Computed values

We ran SevenNet-0 (machine-learned potential) on Ti4CuNiAl6 in P-3m1 and found that its S-wave velocity of the polycrystalline material is 3.516 km s⁻¹ and its Debye temperature from elastic constants is 474.0 K.

We ran MACE-MPA-0 (machine-learned potential) on Ni3PtSi4Ge4 in I4/mmm and found that its S-wave velocity of the polycrystalline material is 2.247 km s⁻¹ and its Debye temperature from elastic constants is 302.5 K.